rev-vdW-DF2 run on atomic hydrogen bound to Ir(111) in the presence of 2.5 preadsorbed Cp ligands per nm², 1.61 nm² cell (remark: this method missed its lab check on clean surfaces) finished: formation energy with H2(g) as the reference state = -0.47 eV
r2SCAN run on an O vacancy near the interface of SiO2 on Si0.5Ge0.5(001) strained to Si, 5.6 Å into the amorphous SiO2 from interface 1, at a site bonded to 2 Si, Fermi level at the VBM of Si0.5Ge0.5, against O2 molecules (remark: one site in one model; not checked against measurements) finished: formation energy (q = 0) = 5.96 eV
HSE06 run on O_i defect in amorphous In-Ga-Zn oxide, cation ratio In:Ga:Zn = 2:3:1, at a site where it rests at charge 0 as a peroxide ion, with O bonded to Ga at 1.90 Å, In at 2.16 Å, and O bonded to Ga at 1.94 Å, Zn at 2.18 Å, Fermi level at the conduction band minimum, against ½O2 (remark: a learned potential made the glass; not checked against measurements, and a related check on crystals missed; one site in one model) finished: defect formation energy, q = 0 = 0.95 eV
HSE06+D3(BJ) run on O vacancy near the interface of a-Al2O3 on ML MoS2, 6.2 Å into the amorphous Al2O3 from interface 1, at a site bonded to 3 Al, Fermi level at the VBM of monolayer MoS2, against O2 molecules (remark: one site in one model; a nearby site is lower; a lower state of another sort isn't counted; includes a wider rearrangement of the stack; not converged with the cell's size; a lower structure may be missing; not checked against measurements) finished: formation energy (q = +2) = 1.16 eV